Computed values

1. reaction InHI₂(g) + e⁻ → InI₂⁺(g) + H(g) + 2e⁻: CCSD(T)//ωB97X-D3(BJ) (remark: not checked against measurements) thermochemical threshold energy at 0 K 10.06 eV
2. the gas-phase dissociative ionization e⁻ + WI5 → WI4 + I⁺ + 2 e⁻: ωB97M-V//ωB97X-D3(BJ) (remark: not checked against measurements; includes a large, rough spin-orbit shift) thermochemical threshold energy at 0 K 11.26 eV
3. gas-phase dissociative ionization e⁻ + Ta(NtBu)Br2 → TaBr2 + NtBu⁺ (rearranged) + 2 e⁻: PBE0-D3(BJ)//ωB97X-D3(BJ) (remark: not checked against measurements; a ground state's spin is unsure) thermochemical threshold energy at 0 K 11.99 eV
4. gas-phase dissociative ionization e⁻ + ZnEtCl → ZnCl⁺ + C2H5 + 2 e⁻: B2GP-PLYP-D3(BJ)//ωB97X-D3(BJ) (remark: not checked against measurements) thermochemical threshold energy at 0 K 11.81 eV
5. gas-phase dissociative ionization e⁻ + MoCpMe(CO) → MoCp(CO) + CH3⁺ + 2 e⁻: B2GP-PLYP-D3(BJ)//ωB97X-D3(BJ) (remark: not checked against measurements; a ground state's spin is unsure; spin-contaminated) thermochemical threshold energy at 0 K 12.08 eV
6. the gas-phase dissociative ionization e⁻ + Cu(dmap)2 → Cu(dmap)⁺ + dmap + 2 e⁻, dmap: 1-dimethylamino-2-propoxo: r2SCAN-D4//ωB97X-D3(BJ) (remark: not checked against measurements) thermochemical threshold energy at 0 K 10.45 eV
7. gas-phase dissociative ionization e⁻ + GaH3(OMe2) → GaH3 + Me2O⁺ + 2 e⁻: r2SCAN-D4//ωB97X-D3(BJ) (remark: not checked against measurements) thermochemical threshold energy at 0 K 10.15 eV
8. the gas-phase ion-pair formation e⁻ + SiFCl2I → SiFCl2⁺ + I⁻ + e⁻: ωB97M-V//ωB97X-D3(BJ) (remark: not checked against measurements) thermochemical threshold energy at 0 K 8.30 eV
9. dissociation of an isolated BH₂F molecule into BHF and H⁻ upon capture of a free electron: PBE0-D3(BJ)//ωB97X-D3(BJ) (remark: not checked against measurements) thermochemical threshold energy at 0 K 3.69 eV
10. the gas-phase dissociative electron attachment e⁻ + As(NH2)2 → As(NH2)⁻ + NH2: B2GP-PLYP-D3(BJ)//ωB97X-D3(BJ) (remark: not checked against measurements) thermochemical threshold energy at 0 K 2.14 eV
11. gas-phase ion-pair dissociation e⁻ + SnFBr₂ → SnBr₂⁺ + F⁻ + e⁻: PBE0-D3(BJ)//ωB97X-D3(BJ) (remark: not checked against measurements) thermochemical threshold energy at 0 K 9.11 eV
12. electron-impact production of O⁺ from gaseous YO with neutral Y and 2 free electrons in the final state: CCSD(T)//ωB97X-D3(BJ) (remark: not checked against measurements; an atom's spin-orbit lowering may be too small) thermochemical threshold energy at 0 K 20.66 eV
13. gas-phase dissociative electron attachment e⁻ + TeHMe → TeH⁻ + CH3: PBE0-D3(BJ)//ωB97X-D3(BJ) (remark: not checked against measurements) thermochemical threshold energy at 0 K 0.22 eV
14. the gas-phase ion-pair formation e⁻ + InClI → InI⁺ + Cl⁻ + e⁻: ωB97M-V//ωB97X-D3(BJ) (remark: not checked against measurements) thermochemical threshold energy at 0 K 7.21 eV
15. electron-induced fragmentation of a free Mg(OAc) molecule into a singly charged magnesium cation, neutral OAc and 2 outgoing electrons: CCSD(T)//ωB97X-D3(BJ) (remark: not checked against measurements) thermochemical threshold energy at 0 K 11.33 eV
16. CO⁺ + Co(NO)(OH₂) + 2e⁻ fragmentation channel of gas-phase Co(CO)(NO)(OH₂) under electron impact: PBE0-D3(BJ)//ωB97X-D3(BJ) (remark: not checked against measurements) thermochemical threshold energy at 0 K 15.53 eV
17. gas-phase dissociative electron attachment e⁻ + Ir(allyl)(CO) → Ir(allyl)⁻ + CO: CCSD(T)//ωB97X-D3(BJ) (remark: not checked against measurements) thermochemical threshold energy at 0 K 1.65 eV
18. gas-phase dissociative ionization e⁻ + TiF2(NMe2) → TiF2 + NMe2⁺ + 2 e⁻: ωB97M-V//ωB97X-D3(BJ) (remark: not checked against measurements; unsure, as CCSD(T) disagrees; a ground state's spin is unsure; the ion is taken intact, though it has a lower isomer) thermochemical threshold energy at 0 K 12.41 eV
19. gas-phase ion-pair dissociation e⁻ + GaH₃(AsH₃) → GaH₂(AsH₃)⁺ + H⁻ + e⁻: PBE0-D3(BJ)//ωB97X-D3(BJ) (remark: not checked against measurements) thermochemical threshold energy at 0 K 8.70 eV
20. the gas-phase ion-pair formation e⁻ + WH2Cl4 → WHCl4⁺ + H⁻ + e⁻: PBE0-D3(BJ)//ωB97X-D3(BJ) (remark: not checked against measurements) thermochemical threshold energy at 0 K 9.44 eV
21. gas-phase dissociative electron attachment e⁻ + MoCl3(NEtMe) → MoCl3⁻ + NEtMe: PBE0-D3(BJ)//ωB97X-D3(BJ) (remark: not checked against measurements) thermochemical threshold energy at 0 K 0.44 eV
22. dissociative electron capture by gaseous TiCl(OH) to form the TiCl⁻ anion and neutral OH: ωB97M-V//ωB97X-D3(BJ) (remark: not checked against measurements) thermochemical threshold energy at 0 K 4.07 eV
23. the gas-phase dissociative electron attachment e⁻ + hmds → (CH3)2SiNSi(CH3)3 + CH3⁻, parent molecule: bis(trimethylsilyl)aminyl radical: CCSD(T)//ωB97X-D3(BJ) (remark: not checked against measurements) thermochemical threshold energy at 0 K 1.47 eV
24. gas-phase ion-pair formation e⁻ + Cr(acac)2 → Cr(acac)⁺ + acac⁻ + e⁻, acac: acetylacetonato: r2SCAN-D4//ωB97X-D3(BJ) (remark: not checked against measurements) thermochemical threshold energy at 0 K 8.22 eV
25. gas-phase dissociative ionization e⁻ + ZnMe2(PH3) → ZnMe(PH3) + CH3⁺ + 2 e⁻: CCSD(T)//ωB97X-D3(BJ) (remark: not checked against measurements) thermochemical threshold energy at 0 K 13.05 eV
26. gas-phase dissociative electron attachment e⁻ + RuMe4 → RuMe3⁻ + CH3: PBE0-D3(BJ)//ωB97X-D3(BJ) (remark: not checked against measurements) thermochemical threshold energy at 0 K 1.83 eV
27. gas-phase dissociative electron attachment e⁻ + MoOCl(OiPr) → MoOCl + OiPr⁻: PBE0-D3(BJ)//ωB97X-D3(BJ) (remark: not checked against measurements) thermochemical threshold energy at 0 K 2.46 eV
28. gas-phase dissociative electron attachment e⁻ + GaH2Et → GaH2 + C2H5⁻: r2SCAN-D4//ωB97X-D3(BJ) (remark: not checked against measurements) thermochemical threshold energy at 0 K 3.18 eV
29. the gas-phase dissociative electron attachment e⁻ + VO(NH2)2 → VO(NH2)⁻ + NH2: CCSD(T)//ωB97X-D3(BJ) (remark: not checked against measurements; some of this molecule's thresholds have a large triples correction) thermochemical threshold energy at 0 K 3.05 eV
30. gas-phase reaction e + IrOCl₂ → IrCl₂ + O⁺ + 2e: B2GP-PLYP-D3(BJ)//ωB97X-D3(BJ) (remark: not checked against measurements) thermochemical threshold energy at 0 K 18.23 eV
31. the gas-phase dissociative ionization e⁻ + RhCp(C4H6) → Rh(C4H6)⁺ + Cp + 2 e⁻, ligand: butadiene: ωB97M-V//ωB97X-D3(BJ) (remark: not checked against measurements) thermochemical threshold energy at 0 K 10.48 eV
32. the gas-phase ion-pair formation e⁻ + GaMe(PH3) → Ga(PH3)⁺ + CH3⁻ + e⁻: PBE0-D3(BJ)//ωB97X-D3(BJ) (remark: not checked against measurements) thermochemical threshold energy at 0 K 7.92 eV